Computed values

Within optB88-vdW, the point defect Pt_Co (site 2 of 2) in Co2NiCuAl4 intermetallic [Pmm2] (1 in 8) is found to have a density of states within about 0.4 eV of the Fermi level of 0.403 states/eV per atom. Within HISS, Cu6Zn [R-3] is found to have a density of states within about 0.4 eV of the Fermi level of 0.218 states/eV per atom. Within SG4, the point defect Pb_Pt in Ca2PtNiN (calcium platinum nickel nitride) [P4/mmm] (1 in 6) is found to have a density of states within about 0.4 eV of the Fermi level of 0.481 states/eV per atom. Pb3CdS4 [Pm-3m] was studied in BLYP, where its density of states within about 0.4 eV of the Fermi level equals 0.186 states/eV per atom.